Cd2PbSe3 [No. 15]
functional: HSE06
shortest distance between two atoms: 2.761 Å

IrPS3Se [No. 12]
functional: TASK
hole mass (harmonic mean over directions): 1.079 m_e

Co4LaB [No. 191], Ni on the Co site (6-fold site), 4.17% Ni substitution
functional: HSE12s
density of states within about 0.4 eV of the Fermi level: 0.414 states/eV per atom
spin polarisation near the Fermi level: -14.67 %

ordered LaTe0.5Se0.25S0.25 [No. 10]
functional: PET-OMAD-S (machine-learned potential)
shear modulus (Hill average): 23.49 GPa
Young's modulus (Hill average): 62.69 GPa
Poisson's ratio (Hill average): 0.334
longitudinal speed of sound in a polycrystal: 3.792 km/s
transverse speed of sound in a polycrystal: 1.891 km/s
elastic Debye temperature: 205.3 K